DFT results

crystal  symmetry  case  method  remark  result
Y adatom on freestanding h-BN (monolayer) with a four-atom pore, made by removing one N and its three neighbours, with all 6 rim atoms replaced by O  -  -  HSE06+rVV10 on r2SCAN+rVV10 geometries  not checked against measurements; leaving the opening costs more  cross-layer diffusion barrier starting at the landing site 0.28 eV
hydroxylated monoclinic HfO2(001), with 7.6 bridging OH per nm²  -  reaction O-H* + WF6 → O-WF5* + HF (first ligand exchange), 1.06 nm² supercell  transition-state theory on RPBE//r2SCAN+rVV10  r2SCAN+rVV10 missed its lab check on barriers; a barrierless path may exist; other bonds change too; the saddle may be that of another motion  log10(r/s⁻¹) per free site from the gas at 1 Torr and 200 °C -12.6; log10(r/s⁻¹) per free site from the gas at 1 Torr and 300 °C -10.6; log10(r/s⁻¹) per free site from the gas at 1 Torr and 400 °C -9.1
amorphous In-Ga-Zn oxide (In:Ga:Zn = 2:3:1)  -  Ga atom (neighbours O at 1.84, 1.87 and 1.94 Å; H at 1.61 Å; nearest metal Ga at 2.96 Å; 1.61 Å from the defect) at an O vacancy holding one H (charge +1; as H on metal; the missing O was bonded to 1 In and 2 Ga; nearest metals Ga at 1.7 Å, In at 2.0 Å, Ga at 2.8 Å, Ga at 2.9 Å and Ga at 3.3 Å)  r²SCAN  not checked against measurements; a learned potential made the glass; without the cell's charged background, about 0.2 eV higher per unit of positive charge; with the core hole its sign may differ  Ga 1s BE shift (initial state only) vs. mean Ga BE of the defect-free film 0.37 eV; initial-state Ga 1s core-level shift (CLS) from the same atom's binding energy in the pristine structure 0.12 eV
clean RuAl(110) surface  -  surface Ru atom (bonded to 6 Al and 4 Ru, and to 2 C of the adsorbate; 0.2 Å above the adsorbate-free surface's top heavy atom; one of 2 alike) beside intact adsorbed Cr(CO)6, adsorbed at a surface density of 1.00 × 10¹⁴ per cm²  PBEsol ΔSCF on r2SCAN+rVV10 geometries  its lab check passed, but had no case like this; at best metastable, as a reacted form is lower  Ru 3d5/2 CLS relative to the substrate component 0.51 eV
gas-phase dissociative ionization e⁻ + ZnCl(OMe) → ZnCl⁺ + OCH3 + 2 e⁻  -  -  CCSD(T)//ωB97X-D3(BJ)  not checked against measurements  0 K thermochemical threshold energy 12.54 eV
gas-phase dissociative electron attachment e⁻ + Rh(acac)3 → Rh(acac)2 + acac⁻  -  acac: acetylacetonato  r2SCAN-D4//ωB97X-D3(BJ)  not checked against measurements  0 K thermochemical threshold energy 0.52 eV
Ni at the bcc Mo Σ19 (116)[1-10] symmetric tilt boundary  -  areal solute density 1/0.61 nm⁻²  GGA-PBEsol  only its sign in r2SCAN was checked against measurements  Rice-Wang change in cleavage work per impurity atom (negative when embrittling), impurity at its minimum-energy site on either cleaved surface 0.06 eV
2×1-reconstructed clean Si(001)  -  reaction BH3(g) → BH2* + H* (dissociative adsorption; BH2 goes to the Sb atom and H to the Si atom) at the two atoms of one dimer (bare Si and bare Sb), 2.36 nm² surface cell  HSE06-D3(BJ)//r2SCAN+rVV10  r2SCAN+rVV10 missed its lab check on barriers; a higher saddle may lie on the way  ETS − E(separated reactants) -0.58 eV
addition reaction MoOCl4 + BCl3 → Mo(BCl2O)Cl5 in the gas phase  -  -  ωB97X-D3(BJ)  -  Mo Hirshfeld charge (product) 0.80 e; B Hirshfeld charge (product) 0.21 e
conversion of adsorbed TaBr5 and adsorbed SiCl3 into adsorbed TaBr4 and adsorbed SiBrCl3 on Si-terminated TaSi2(10-12)  -  -  harmonic transition-state theory on optB88-vdW//rev-vdW-DF2  the same calculation in rev-vdW-DF2 missed its lab check on barriers; the surface itself rearranges; the barrier may be far too high, as the path may not begin at the reactant's lowest pose; only an estimate, as no saddle converged  log10(kf/s⁻¹) at 200 °C, per site at unit coverages 2.9; log10(kf/s⁻¹) at 300 °C, per site at unit coverages 4.7; log10(kf/s⁻¹) at 400 °C, per site at unit coverages 6.0; log10 of the reverse reaction rate per site in s⁻¹ at unit coverages and 300 °C 7.0
pristine iridium (111) substrate  -  surface Ir atom (bonded to H and 9 Ir, and to B of the adsorbate; 0.1 Å above the adsorbate-free surface's top heavy atom; one of 2 alike) beside reacted B2H6 (split into B2H3 (on Ir) and 3 × H (on Ir)), adsorbed at a surface density of 0.98 × 10¹⁴ per cm²  RPBE ΔSCF on r2SCAN+rVV10 geometries  its lab check passed, but had no case like this; other products may be lower  iridium 4f7/2 electron binding energy below the Fermi level after calibration against a single experimental peak 60.56 eV; Ir 4f7/2 CLS relative to the substrate component -0.24 eV
the reaction cyclo[CH(O)CH2CHCHCHCH2CH2CH]* → cyclo[CH(O)CH2CHCHCHCHCH2CH]* + H* on Cu(111)  -  -  RPBE//rev-vdW-DF2  not checked against measurements  surface reaction energy ΔE, each adsorbate in its own cell 0.20 eV
Pd2Si  P-62m  jump of one host Pd atom into a neighboring Pd vacancy, 2.97 Å jump with fractional vector 0.26, -0.26, 0, from the 3f Pd site to an equivalent one  r2SCAN + a wind-force scattering model  this method missed its lab check; the crystal distorts easily, so it may depend on the cell; may depend on the cell's size; its sign is often wrong in transition metals  electron-wind coefficient K = Z*_wind ρ for current along the jump (negative for a push along the electron flow) -143 μΩ cm
Ge-I  -  interstitial chlorine atom (Cl_i)  HSE06 + a hydrogenic model with r2SCAN's band mass  an unsure finite-size correction; a lower state may be missing; spin-orbit coupling matters here, and is left out; too shallow, from the light mass at Γ; this method missed its lab check  (+1/0) donor level above the valence band 0.76 eV; (+1/0) donor level below the conduction band 0.00 eV
amorphous AlOF  -  reaction Al(CH3)* + F* + CH4(g) → Al(CH3)2* + HF(g) at a top Al atom (originally bonded to 4 F and 2 O), in a rebuilt form of the surface, 1.39 nm² cell  RPBE//r2SCAN+rVV10  not checked against measurements; a state may be metastable; one site of one small amorphous model  ΔE_rxn for the ligand-uptake step 3.03 eV
aqueous-phase water attack on the phosphosilicate glass (PSG) model cluster PO(OH)2-OSi(OH)3 with rupture of the P–O bond  -  +3 explicit H2O, pure H2O, direct, no adduct, not the lowest path found  PBE0-D3(BJ)/SMD//B3LYP-D4  this method missed its lab check  Δ‡G at 25 °C (greatest increase from the reactants or any preceding local minimum) 155.2 kJ mol⁻¹
Hf3Ir5B2  P4/mbm  r2SCAN structure  r2SCAN with spin–orbit coupling + Boltzmann transport with a constant mean free path  the same calculation in r2SCAN missed its lab check; so anisotropic that a polycrystal's value can lie far from the mean; numerically unsure, as it hardly conducts in one direction  apparent Hall density at T = 295 K based on the magnitude of the average RH 0.102 ×10²² cm⁻³
gaseous RuOBr  -  name: bromooxoruthenium  CCSD(T)//ωB97X-D3(BJ)  not checked against measurements  VDE (anion) 3.15 eV
bare MgO(100)  -  etch step SOCl2(g) → Cl (on 1 Mg) + SOCl (on 2 Mg and 1 O) (SOCl2 breaking its S-Cl bond), 1.41 nm² cell  HSE06-D3(BJ)//r2SCAN+rVV10  not checked against measurements  reactant adsorption energy (negative if bound) -0.91 eV; product energy relative to the separated reactants -1.74 eV
gaseous MoH2Cl2⁻  -  quartet, anion of: dichlorodihydridomolybdenum  ωB97X-D3(BJ)  -  zero-point vibrational energy 0.355 eV; smallest harmonic wavenumber 80 1/cm; highest normal-mode frequency (harmonic) 1891 1/cm
β-Si3N4(0001) with 6.0 NH2 and 6.0 NH per nm²  -  C atom (in C5H13O2Si; bonded to 3 H and O; 3.2 Å above the adsorbate-free surface's top heavy atom) of the adsorbed product of the step N-H* + Si(nPr)(OMe)3 → N-Si(nPr)(OMe)2* + MeOH, coverage 0.67 per nm²  r2SCAN ΔSCF on r2SCAN+rVV10 geometries  not checked against measurements; the product may have lower forms  core-level C 1s binding-energy shift (relative to C bonded to 3 H and O in gaseous Si(nPr)(OMe)3) -1.10 eV; initial-state part of the C 1s shift (relative to C bonded to 3 H and O in gaseous Si(nPr)(OMe)3) -0.22 eV; final-state (screening) part of the C 1s shift (relative to C bonded to 3 H and O in gaseous Si(nPr)(OMe)3) -0.88 eV
amorphous InGaZnO4 cooled from the melt at 270 K/ps  -  O atom (neighbours Zn at 1.96 Å (which has 4 O), Zn at 1.98 Å (4 O), In at 2.05 Å (4 O); 2.93 Å from the defect) at an O vacancy (charge +2; the missing O was bonded to 1 In and 2 Zn; nearest metals Zn at 1.9 Å, Zn at 2.3 Å, In at 2.4 Å, Zn at 3.3 Å and In at 3.3 Å)  HSE06 ΔSCF on r2SCAN geometries  not checked against measurements; a learned potential made the glass; without the cell's charged background, about 0.2 eV higher per unit of positive charge  ΔBE(O 1s) relative to the O mean in the defect-free film -0.04 eV
rearranged, initially bare β-Ga2O3(010) with 5.1 O/nm² each replaced by 2 Cl  -  1.37 nm² surface cell  r2SCAN+rVV10  a rebuilt layer, which a real surface needn't reach  back-bond scission count per cell 4
N-terminated rock-salt TaN(111) / bcc W(110) junction  -  stacking from bottom to top, 5:6 coincidence cell, strain ≤ 1%, close-packed rows rotated by 19° from one crystal to the next  r²SCAN  an idealized interface  interlayer spacing (between the lower TaN and the upper W) 1.73 Å; minimum N-W distance between the bottom TaN layer and the top W layer 2.04 Å; minimum Ta-W distance between the bottom TaN layer and the top W layer 2.76 Å
gas-phase reaction Sc(NEtMe)3 + NH3 → Sc(NH2)(NEtMe)2 + HNEtMe  -  -  transition-state theory on r2SCAN-D4//PBE0-D3(BJ)  not checked against measurements; the saddle lies below the separated products; the reactants first form a complex; the barrier from the reactants' complex may be much higher; at the collision or kT/h limit  log10 of the pseudo-first-order rate coefficient (s⁻¹) at 400 °C under 100 Pa of the co-reactant 6.9
amorphous In-Ga-Zn oxide (In:Ga:Zn = 10:1:1)  -  In atom (bonded to 5 O and 1 H; to 5 O without the defect; 1.98 Å from the defect) at interstitial H (charge -1; as H on metal; nearest metals In at 1.9 Å, In at 2.0 Å, Ga at 2.8 Å, Ga at 3.0 Å and In at 3.1 Å)  r²SCAN  such values missed their lab check, which had only other elements; a learned potential made the glass; usually not the lowest form at this charge  quadrupole coupling constant C_Q of ¹¹⁵In 169 MHz; quadrupole asymmetry parameter η 0.75
one Zn atom on a substrate-free 1H-MoSe2 single layer with an isolated Se vacancy in the upper atomic plane of Se  -  in its adsorbed configuration, reached from the upper face  r2SCAN+rVV10  -  atoms-in-molecules (AIM) charge on Zn 0.25 e; Hirshfeld spin population of Zn, N↑ − N↓ 0.17 μ_B; net spin moment 2 μ_B; r_min(Zn–Mo) 2.61 Å
bond breaking in a free AsI molecule to give neutral As and I atoms  -  -  ωB97M-V//ωB97X-D3(BJ)  not checked against measurements  bond strength (BDE, 0 K) 2.00 eV
(2×2)-O/Ru(0001) (0.25 ML, hcp hollow)  -  Al atom (in C2H6Al; bonded to 2 C, and to O and 2 Ru of the surface) of reacted AlMe3 (split into C2H6Al (on O and Ru) and CH3 (on Ru)), adsorbed at a surface density of 0.99 × 10¹⁴ per cm²  PBEsol ΔSCF on r2SCAN+rVV10 geometries  not checked against measurements; other products may be lower  core-level Al 2p3/2 binding-energy shift (relative to Al bonded to 3 C in gaseous AlMe3, after adding the adsorbate-free surface's work function) -1.19 eV
Br loss from SiBrI* to give SiI* and Br* on the Si-terminated (10-11) facet of hexagonal-phase MoSi2  -  -  RPBE//rev-vdW-DF2  not checked against measurements; the surface itself rearranges  surface reaction energy ΔE, each adsorbate in its own cell -0.51 eV
breaking of the Si-Sn bond in a cluster model of SiGeSn, SiF3-SnH3, on reaction with OH⁻ in the aqueous phase  -  associative attack at 1 molar etchant, with 3 more water molecules included explicitly  LC-ωPBE-D3(BJ)/SMD//B3LYP-D4  this method missed its lab check  reactant-complex free energy at 25 °C, referenced to the free reactants 38.1 kJ mol⁻¹; G(first intermediate, adduct) − G(separated reactants) at 25 °C -63.3 kJ mol⁻¹; ΔG‡(TS2) with respect to the separated reactants for Si–Sn bond scission at 25 °C -26.6 kJ mol⁻¹; Gibbs energy of the 2nd intermediate with respect to the infinitely separated reactants at 25 °C (bond ruptured, new group attached to the centre) -43.4 kJ mol⁻¹; ΔG(isolated reactants → TS3) at 25 °C with the Si-O bond forming in TS3 -39.2 kJ mol⁻¹; G(Int3) − G(separated reactants) at 25 °C (Int3: bond cleaved, new group on the centre) -53.4 kJ mol⁻¹
porous organosilica glass (SiCOH) with Me/Si = 2/3 (simulation cell: Si27C18O45H54)  -  one NH3 molecule  transition-state theory on r2SCAN on r2SCAN+rVV10 geometries  not checked against measurements; the glass is a bond-switching model; uncertain by an order of magnitude or more; a real film may be far more permeable; in some cells what the saddle joins is unconfirmed, or one of the path's saddles is unconfirmed, so the barrier may be too low, or a lower path may be missing, or the top is approximate, as no saddle converged  lg P at 25 °C (permeability P in mol/(m·s·Pa), dilute permeant, median over 5 cells) -13.1; lg P at 200 °C (permeability P in mol/(m·s·Pa), dilute permeant, median over 5 cells) -13.4; lg P at 400 °C (permeability P in mol/(m·s·Pa), dilute permeant, median over 5 cells) -13.4